Simulation summary

formula, space group, case, functional, remark, result, lab value
α-quartz SiO2, P3221, "(0001) surface, 5.5 Å film", GGA-PBE, -, electron affinity 4.71 eV, SiO2 (phase not stated): electron affinity = 0.9 eV
PtNiSi2, "Pmn21, #31", -, GGA-PBE, -, density of states within about 0.2 eV of the Fermi level 0.299 states/eV per atom, -
SnGe4SeTe4, R3m, "(11-20) surface, 6.3 Å film", LDA, -, electron affinity 4.47 eV, -
Ga4AlAs5, Cm, -, LDA, -, calculated widest gap near the Fermi level 0.447 eV; calculated gap between filled and empty levels 0.447 eV, "Al0.2Ga0.8As (alloy, F-43m): band gap = 1.76 eV (film, low temperature, -400 mV bias, photocurrent onset)"
TiGeSi, "C2/c, #15", -, PET-MAD-S 1.6 (machine-learned potential), -, volume 14.8 Å³/atom, -
TiCrH(110), "Amm2, #38", 8.7 Å film, GGA-PBEsol, doubtful, calculated band gap 0.00 eV, -
CsCl-type SiCo(110), -, 13.8 Å film, GGA-PBE, -, surface energy 0.85 J/m2, -
willemite-II Si3N4, I-43d, "C substituting for N, 6.25% C", GGA-PBEsol, -, net spin moment of the cell 1 μB; largest spin moment on one atom 0.338 μB, -
In9Al2GaN12, "P31m, #157", -, GFN1-xTB (tight binding), -, volume 16.1 Å³/atom, -
Ta2NbCo9(0001), "P-3m1, #164", 18.9 Å film, GGA-PBEsol, doubtful: it includes the strain energy of another functional's geometry, surface energy 3.38 J/m2, -
Mn9Cu3CN2, "P-3m1, #164", -, r²SCAN, -, density of states within about 0.4 eV of the Fermi level 0.458 states/eV per atom; spin polarisation near the Fermi level 14.10 %; largest spin moment on one atom 3.237 μB, -
ordered Sb2Se1.5Te1.5(010), "C2/m, #12", 6.2 Å film, PBEsol+D3, -, calculated band gap 0.20 eV, bulk Sb2Se1.5Te1.5 (alloy): optical gap = 0.09 eV (optical properties)